LiNb3O8 (P1), neutral O vacancy (site 4 of 8), 36-atom cell, from the pure elements by GGA-PBEsol (remark: doubtful: it relaxed to a cell whose proportions differ from the given one's by over 8%) → defect formation energy 5.09 eV
Sn2TeSe6, neutral Se-on-Sn antisite in a sheet, 27-atom cell, from the pure elements by r²SCAN+D3(BJ) → defect formation energy 2.06 eV
cubic Sr3CaO4 (#221), neutral Ca-on-Sr antisite defect (Ca_Sr), 32-atom simulation cell, with respect to the elemental phases by HSE06 hybrid DFT → defect formation energy -0.39 eV
orthorhombic Mg5In6Al (#71), neutral Al-on-Mg antisite defect (Al_Mg) (site 3 of 3), 36-atom simulation cell, with respect to the elemental phases by GGA-PBEsol → defect formation energy 0.54 eV
monoclinic Zr2InS4 (#10), neutral In interstitial (In_i), 28-atom simulation cell, with respect to the elemental phases by PET-OMAD-S (machine-learned potential) → defect formation energy 0.16 eV
tetragonal BaCaGa (#129), neutral O in an interstitial position (O_i), 24-atom simulation cell, with respect to the elemental phases by MACE-MPA-0 (machine-learned potential) → defect formation energy -4.86 eV
rhombohedral Cd2Zn3SSe4 (#160), neutral Zn monovacancy (V_Zn) (site 1 of 3), 30-atom simulation cell, with respect to the elemental phases by HSE06 hybrid DFT (remark: doubtful: it includes the strain energy of another functional's geometry) → defect formation energy 4.42 eV
hexagonal La3Au2Ag3 (#189), neutral Au-on-Ag antisite defect (Au_Ag), 24-atom simulation cell, with respect to the elemental phases by r2SCAN meta-GGA → defect formation energy -0.95 eV